Simulation summary

HSE06 run on bixbyite In2O3 (Ia-3), Ag on In's site, on the In site with 6 O neighbours at a mean 2.18 Å, net spin 0 μB at charge +2 and 1 μB at charge +1 (remark: a lower electronic state was found; the host also self-traps holes; such energies were too low in their lab check) finished: vertical photoionization energy for hole emission from charge state +2 = 1.47 eV
harmonic transition-state theory on rev-vdW-DF2 run on reaction HCOOH* → HCO* + OH* on Ru(0001) precovered with 3.1 Me-amd per nm², 1.59 nm² cell, Me-amd: N,N'-dimethylacetamidinate (remark: this method missed its lab check on clean surfaces' barriers) finished: log10 k_fwd (s⁻¹) at 200 °C = 6.6, log10 k_fwd (s⁻¹) at 300 °C = 7.4, log10 k_fwd (s⁻¹) at 400 °C = 8.0